| crystal | symmetry | case | method | result |
|---|---|---|---|---|
| monoclinic Ti3Nb2Mo intermetallic | P21/m, no. 11 | (10-1) face | the study of adsorption in HSE06 (starting from r2SCAN's structures) | adsorption energy of Cl by HSE06 -2.724 eV |
| Rh2HfGa | I4/mmm | (112) surface | the study of adsorption in HSE06 (starting from r2SCAN's structures) | adsorption energy of Cl by HSE06 -1.73 eV; adsorption energy of CO by HSE06 -1.53 eV; adsorption energy of Cl less that of CO by HSE06 -0.20 eV |